Simulation summary

crystalline CrPd on amorphous ZrO2 with 4.5 O/nm² between them; r2SCAN (remark: a learned potential made the glass; this method failed its lab check); effective work function 4.601 eV
crystalline WN on amorphous HfSiO4 with 4.5 O/nm² between them; r2SCAN (remark: a learned potential made the glass; this method failed its lab check); effective work function 4.975 eV